Simulation summary

r2SCAN predicts that RbZn13 [Fm-3c, cubic] has a N(EF) of 0.14 per eV per atom.